Calculated properties

DFT-r2SCAN run on BaZnGa (space group P6₃/mmc, no. 194), in the unit cell of SrZnGa (remark: without LO-TO splitting) finished: highest Γ-point phonon frequency = 182 cm-1
rSCAN run on SnSi3 (space group Pmma), -3% uniaxial strain along [001] finished: N(E) within ~0.2 eV of EF = 0.098 states/eV per atom